* monoclinic Br4Cs2InNa (space group P2/m): r²SCAN+rVV10 shifted to the HSE06 gap index of refraction at 589 nm almost perpendicular to the ab-plane 1.87, refractive index n_b at 589 nm 1.87, refractive index at 589 nm in a direction 9° from the a axis 1.89
* trigonal Bi2CaMg2 (space group P-3m1): r²SCAN shifted to the HSE06 gap with spin–orbit coupling n_o(589 nm) 4.30, index of refraction for c-polarized light (589 nm) 4.45